formula  symmetry  case  theory  calculated band gap Eg [eV]
ordered Ga₀.₃₇₅Al₀.₆₂₅N  #156  P3m1-ordered, unlike-pair fraction 12%  HSE06@PBE  4.01
NbNiAl₂  #119  +3% biaxial strain in (001), no Poisson relaxation  GGA-PBEsol  0.00